Simulation summary

We ran PBE on orthorhombic ordered NiGe₀.₅Si₀.₅ (Pmm2) and found that its calculated E_gap is 0.0 eV.